1. NbTaAl2O8 (Cm), N substitutional on O (NO) (site 8 of 8), 4.17% N: GGA-PBEsol net spin moment of the cell 1 μB, largest spin moment on one atom 0.518 μB
2. SrB2PtO6 (R-3), Ge substituting for B, 25% Ge: r2SCAN+D3(BJ) net spin moment of the cell 1 μB, largest spin moment on one atom 0.166 μB